formula	symmetry	case	method	remark	diagonal component of the isotropic elastic dipole tensor, P_11 = P_22 = P_33 (positive for lattice expansion) [eV]
B2 RuAl	Pm-3m	Cr on Ru's site	PBEsol	not checked against measurements	1.4